DFT results

Crystal	Symmetry	System	Functional	Remark	Formation energy [eV]
Ca2LuSbO6	R-3	neutral Ca vacancy, 40-atom cell, from the pure elements	DFT (PBEsol)	-	9.01
trigonal ordered PtSe$_{1.6}$Te$_{0.4}$	P3m1	neutral missing Se atom (v$_{Se}$) (site 8 of 8), 45 atoms per supercell, pure elements as reference	r2SCAN+D3(BJ)	doubtful	1.94
tetragonal NiPtFe$_2$	I4/mmm	neutral missing Pt atom (v$_{Pt}$), 32 atoms per supercell, pure elements as reference	DFT (r2SCAN)	-	2.82
rhombohedral ZrSnCl$_6$	R-3	neutral missing Sn atom (v$_{Sn}$), 32 atoms per supercell, pure elements as reference	DFT (r2SCAN)	doubtful: it includes the strain energy of another functional's geometry	3.26
hexagonal SnInY$_4$C$_2$	P-6m2	neutral antisite Y on the In sublattice (Y$_{In}$), 32 atoms per supercell, pure elements as reference	DFT-LDA	doubtful: it includes the strain energy of another functional's geometry	0.41
VNi2Al3	P4/mmm	neutral Al vacancy (14-fold site), 24-atom cell, from the pure elements	DFT (r2SCAN)	-	2.86
tetragonal Ga$_2$Pt$_2$Ba	I4/mmm	neutral missing Ga atom (v$_{Ga}$), 25 atoms per supercell, pure elements as reference	DFT (r2SCAN)	-	1.50
Hf2Ti4In3	C2/m	neutral O interstitial, 27-atom cell, from the pure elements	hybrid DFT (HSE06)	doubtful: it includes the strain energy of another functional's geometry	-4.54
monoclinic ZnRb$_2$AsH	P2$_1$/m	neutral missing Rb atom (v$_{Rb}$) (17-fold site), 30 atoms per supercell, pure elements as reference	r2SCAN+D4	-	2.35
monoclinic AuPd	C2/m	neutral H interstitial defect (H$_{i}$), Au-rich limit, 36-atom supercell	PET-OMat-S (machine-learned potential)	-	-0.10
orthorhombic CuIrLa$_2$Mg$_4$	Amm2	neutral O interstitial defect (O$_{i}$), 24 atoms per supercell, pure elements as reference	DFT (PBEsol)	-	-4.63
tetragonal ordered Cs$_{0.5}$K$_{0.5}$MgSb	P4mm	neutral Cu interstitial defect (Cu$_{i}$), 24 atoms per supercell, pure elements as reference	MS-B86bl	doubtful: it includes the strain energy of another functional's geometry	2.12
MgAg8Sn2	P-1	neutral C interstitial, 33-atom cell, from the pure elements	hybrid DFT (HSE06)	doubtful: it includes the strain energy of another functional's geometry	3.98
rhombohedral AlV$_3$Nb$_2$	R-3m	neutral antisite Nb on the Al sublattice (Nb$_{Al}$), 24 atoms per supercell, pure elements as reference	DFT (PBEsol)	-	1.09
tetragonal Ti$_2$Ba$_3$S$_7$	I4/mmm	neutral missing Ba atom (v$_{Ba}$) (9-fold site), 24 atoms per supercell, pure elements as reference	vdW-DF3-opt2	doubtful: it includes the strain energy of another functional's geometry	6.77
tetragonal In$_2$AuTi	P4/mmm	neutral antisite In on the Au sublattice (In$_{Au}$), 32 atoms per supercell, pure elements as reference	MACE-MPA-0 (machine-learned potential)	-	0.74
tetragonal Pt$_5$SiBi	P4/mmm	neutral antisite Pt on the Bi sublattice (Pt$_{Bi}$), 28 atoms per supercell, pure elements as reference	vdW-DF-cx	doubtful: it includes the strain energy of another functional's geometry	0.12
monoclinic ordered ZnS$_{0.375}$Se$_{0.5}$Te$_{0.125}$	Pm	neutral Se self-interstitial (Se$_{i}$), 32 atoms per supercell, pure elements as reference	r2SCAN+D4	-	2.54
Ag7Cu2	R-3	neutral Cu interstitial, 36-atom cell, Cu-rich	r2SCAN+D3(BJ)-ATM	-	1.46
tetragonal Sn$_2$InMg$_9$	P4/mmm	neutral antisite In on the Sn sublattice (In$_{Sn}$), 24 atoms per supercell, pure elements as reference	hybrid DFT (HSE06)	doubtful: it includes the strain energy of another functional's geometry	0.22
rhombohedral Ni$_4$PtFe$_3$	R-3m	neutral antisite Ni on the Fe sublattice (Ni$_{Fe}$), 32 atoms per supercell, pure elements as reference	SevenNet-0 (machine-learned potential)	-	0.20
cubic InNiZrLi	F-43m	neutral missing In atom (v$_{In}$), 32 atoms per supercell, pure elements as reference	MACE-MPA-0 (machine-learned potential)	-	3.46
tetragonal Ir$_5$Y$_2$P$_2$	P4/mmm	neutral P self-interstitial (P$_{i}$), 36 atoms per supercell, pure elements as reference	DFT (PBEsol)	-	3.33
orthorhombic ZnMgSiO$_4$	Pmc2$_1$	neutral missing Si atom (v$_{Si}$), 28 atoms per supercell, pure elements as reference	DFT (PBEsol)	doubtful: the cell isn't fully relaxed	13.53
monoclinic BSF	P2$_1$/m	neutral missing F atom (v$_{F}$), 24 atoms per supercell, pure elements as reference	r2SCAN+D3(BJ)	-	5.88
monoclinic Al$_7$Ni$_4$Co$_3$	Pm	neutral antisite Co on the Ni sublattice (Co$_{Ni}$) (site 1 of 4), 28 atoms per supercell, pure elements as reference	DFT (r2SCAN)	doubtful: the cells may be in different spin or electronic states, so their differences needn't come from the stated change	-0.31
cubic CdO2	Pa-3	neutral Cd vacancy, 24-atom cell, Cd-rich	MS1	doubtful: it includes the strain energy of another functional's geometry	3.57
Sn3Ge3Si	Cm	neutral Sn vacancy (site 5 of 6), 42-atom cell, from the pure elements	DFT (PBEsol)	-	1.55
trigonal PtTiS$_4$	P-3m1	neutral antisite Ti on the Pt sublattice (Ti$_{Pt}$), 36 atoms per supercell, pure elements as reference	r2SCAN+rVV10	-	-2.69
tetragonal ordered In$_{0.75}$Al$_{0.25}$P	I-42m	neutral missing In atom (v$_{In}$) (site 2 of 2), 32 atoms per supercell, pure elements as reference	MACE-MPA-0 (machine-learned potential)	-	3.06
As$_2$O$_3$	-	neutral missing O atom (v$_{O}$) (site 2 of 3) in a sheet, O-rich limit, 20-atom supercell	DFT (r2SCAN)	-	3.03
trigonal Ga$_2$PdPt$_3$Y$_2$	P3m1	neutral missing Y atom (v$_{Y}$) (next to 6 Ga, 1 Pd and 7 Pt), 32 atoms per supercell, pure elements as reference	DFT (r2SCAN)	-	4.64